First-principles data

When orthorhombic NiSO4 (nickel(II) sulfate) (No. 63) is calculated with HSE06, the calculated direct gap Eg^dir is 5.25 eV.
When RbTlCoO3 (P-1) is calculated with HSE06, the calculated direct gap Eg^dir is 1.46 eV and the calculated E_gap with SO coupling is 1.43 eV.
We ran r²SCAN+rVV10 on Li2NpSbTe4 (P2/m) and found that its calculated direct gap Eg^dir is 0.63 eV and its calculated E_gap with SO coupling is 0.46 eV.
When RbAgBiBr6 (C2) is calculated with HSE06, the calculated direct gap Eg^dir is 1.29 eV and the calculated E_gap with SO coupling is 1.11 eV.
We ran GW (G0W0@r²SCAN) on rhombohedral CaHfO3 (calcium hafnate) (No. 148) and found that its calculated direct gap Eg^dir is 7.42 eV, its Z(VBM) is 0.78, its Z(CBM) is 0.85, its calculated E_gap with SO coupling is 7.33 eV and its calculated lowest direct bandgap including spin-orbit interaction is 7.41 eV.
We ran HSE06 on triclinic K2ZnCr4O14·2H2O (No. 2) and found that its calculated direct gap Eg^dir is 4.16 eV and its calculated E_gap with SO coupling is 4.12 eV.
We ran HSE06 on tetragonal In2NpO6 (No. 136) and found that its calculated direct gap Eg^dir is 3.36 eV.
When triclinic K4WO5 (No. 2) is calculated with r2SCAN, the calculated direct gap Eg^dir is 3.98 eV and the calculated E_gap with SO coupling is 3.96 eV.